Task: estimate the DFT-HSE06 result for niobium replacing titanium (Nb_{Ti}) in titanium molybdenum germanide (Ti2MoGe6) in C222 (substitution level 1/8).
Answer: N(E) within ~0.4 eV of E_F 0.276 states/eV per atom

Q: What does HSE03 give for Pd7WAl16 in Fmmm (close pair)?
A: The N(E) within ~0.4 eV of E_F is 0.332 states/eV per atom.

Q: What does DFT-HSE06 give for lanthanum replacing europium (La_{Eu}) in europium magnesium antimonide (EuMg2Sb2) in P-3m1 (substitution level 1/6)?
A: The N(E) within ~0.4 eV of E_F is 0.141 states/eV per atom, the DOS spin polarization near E_F is 19.19 %, the total spin magnetic moment of the cell is 35.24 μ_B and the highest spin magnetic moment among all atomic sites is 6.951 μ_B.

Q: What does DFT-r2SCAN give for Pt3Ni2Al intermetallic in Cmmm?
A: The N(E) within ~0.4 eV of E_F is 0.811 states/eV per atom, the DOS spin polarization near E_F is -59.03 % and the highest spin magnetic moment among all atomic sites is 0.962 μ_B.